Computed values

Crystal  System  Theory  Remark  Average length of the stretching bonds [Å]
Si(111), with one H on each top Si atom  band of the antisymmetric Hf-N stretch of N bonded to two C and Hf (mixed with the rock of CH3 bonded to C; one mode per cell) at the reacting site after the step Si-H* + Hf(NEtMe)4 → Si-Hf(NEtMe)3* + HNEtMe, 1.2 nm² cell  rev-vdW-DF2  the product may have lower forms  2.021
hydroxylated α-cristobalite SiO2(101) (single silanols, 4.9 OH/nm²)  band of the Si-O stretch of OH bonded to Si (mixed with the motion of the slab's own bonds; 3 modes per cell) at the reacting site after the step Hf-O-H* + ZnEt2 → Hf-O-ZnEt* + C2H6 (earlier: HfCl4 binds at O-H and loses Cl as HCl, then H2O replaces the grafted group's Cl with OH, releasing HCl (three times)), lateral cell size 1.6 nm²  DFT (PBEsol)  another conformer than in r2SCAN+rVV10; the product may have lower forms  1.626
β-Si3N4(0001) covered with NH2 (6.0 nm⁻²) and NH (6.0 nm⁻²)  band of the Hf-N stretch of NH2 bonded to Hf (mixed with the motion of the slab's own bonds; the higher in wavenumber of 2 such; one mode per cell) at the reacting site before the step N-HfCl(NH2)2* + NH3 → N-Hf(NH2)3* + HCl (earlier: HfCl4 binds at N-H and loses Cl as HCl, then NH3 replaces the grafted group's Cl with NH2, releasing HCl (twice)), lateral cell size 1.5 nm²  rev-vdW-DF2  -  2.088
hydroxylated (001)-oriented monoclinic HfO2 surface with 7.6 × 10¹⁴ bridging OH/cm²  band of the O-H stretch of hydrogen-bonded OH bonded to two Hf (3 modes per cell) at the reacting site before the step O-H* + MoO2Cl2 → O-MoO2Cl* + HCl, lateral cell size 1.1 nm²  rev-vdW-DF2  -  0.995